First-principles data

reduced-density amorphous InGaZnO4 (ρ = 5.24 g cm⁻³), nearest metal to an H on metal at an O vacancy holding one H (charge -1; with two electrons trapped on metals) by r²SCAN ΔSCF (remark: not checked against measurements; a learned potential made the glass; some sites may ionize in a larger cell; most sites are probably less stable than at charge +1) -> 1σ spread of the Zn 2p core-level binding-energy shift over 8 sites where that atom is Zn 0.36 eV